Computed values

r²SCAN with semicore states gives an In atom (bonded to 6 O at 2.09 to 2.31 Å) in amorphous InGaZnO4 generated with a cooling rate of 3 K/ps (defect-free, melt-quenched sample 4) (remark: such values missed their lab check, which had only other elements; a learned potential made the glass) an indium-115 quadrupolar coupling C_Q of 131 MHz.